DFT results

crystal, space group, case, functional, threshold energy for strong absorption (10 per micrometer) [eV], R at 589 nm [%], index of refraction n for 589 nm light, imaginary part of the refractive index at 589 nm, index of refraction n for 193 nm light, imaginary part of the refractive index at 193 nm, lab value
Xe, "Im-3m, #229", under 1 GPa pressure, GW (G0W0@HSE06), 10.04, 4.476, 1.537, 0.000, 1.656, 0.000, "Xe (solid, Fm-3m) at ambient pressure: refractive index 1.49 (40 K)"